DFT results

Crystal	Space group	Theory	Remark	Formation energy from the elements [eV atom⁻¹]
YAuAl2	Cmcm	PBEsol	-	-0.7
Cd₂AsI	I4̄2d, no. 122	rev-vdW-DF2	doubtful: it includes the strain energy of another functional's geometry	-0.3